DFT results

According to r2SCAN+U, MoIn3O6 (No. 73) has a formation enthalpy of -1.9 eV per atom.
According to r2SCAN+rVV10, Sc3BiO6 (No. 54) has an atomic volume of 13 Å^3/atom.